Computed values

At the optB88-vdW level, the (110) surface of YAuAgAl (F-43m) (7.1 Å film) shows a WF of 3.44 eV.
At the PBEsol level, the Mg5La2Sc (100) surface (I4/mmm, No. 139) (12.5 Å film) (remark: doubtful: the cell's symmetry or starting geometry may have kept it from a lower structure) shows a WF of 3.52 eV.
At the PBEsol level, the Ga2AlB2As5 (11-20) surface (R3m, No. 160) (5.6 Å film) (remark: doubtful: the cell isn't fully relaxed) shows a WF of 5.07 eV.
According to PBEsol, the Ru2IrO6 (0001) surface (P-3m1, No. 164) (8.2 Å film) has a WF of 5.36 eV.